Q: What does r²SCAN give for Mo2OS3 (space group R3m, no. 160)?
A: The net magnetic moment μ is 0.0 μB per atom.

Q: What does r²SCAN give for HfO2 (hafnium oxide) (space group P-3m1, no. 164)?
A: The E_f is -3.5 eV/atom.
Experiment gives HfO2 (hafnia) a formation enthalpy of -1113 kJ/mol, or -3.8457 eV/atom (298.15 K).

Task: estimate the r²SCAN result for CaPd3Se4 (space group Pm-3n).
Answer: modulus of rigidity (G) 23 GPa and elastic modulus 64 GPa

Q: What does r²SCAN give for Ni2CuB2 (nickel copper boride) (space group P-3m1, no. 164)?
A: The B_0 is 179 GPa.